## Si(111)/SiO₂ system, Si dangling bond (backed by three Si, a centre of the Pb family) near the interface, 0.8 Å on the silicon side of interface no. 2
HSE06 hybrid DFT results
remark: one site in one model; shallow levels aren't counted
ground-state charge state in the p-type limit (E_F at the Si VBM): 1 e
stable charge state at the Si CBM: -1 e

## Si dangling bond back-bonded to three Si atoms near the interface of a Si(001)/SiO₂/La-doped HfO₂ stack, 0.7 Å above the lower Si(001)/SiO₂ interface, in the Si, interface 4
HISS results
remark: one site in one model; shallow levels aren't counted
ground-state charge state in the p-type limit (E_F at the Si VBM): 1 e
stable charge state at the Si CBM: -1 e

## N vacancy with added 2 F near the interface of Si3N4 on Si(001), 0.1 Å on the silicon side of interface no. 1
r2SCAN meta-GGA results
remark: one site in one model; shallow levels aren't counted
ground-state charge state in the p-type limit (E_F at the Si VBM): 1 e
stable charge state at the Si CBM: 0.00 e

## silicon vacancy (V_Si) in the vicinity of the Si(001)-Si₄O₅N₂ interface, 5.0 Å deep on the Si side of interface 2, 4 Si bonds at the site
TASK results
remark: one site in one model; shallow levels aren't counted; the defect moves or rebonds away from this site; a nearby site is lower; a lower state of another sort isn't counted
ground-state charge state in the p-type limit (E_F at the Si VBM): 0.00 e
stable charge state at the Si CBM: -1 e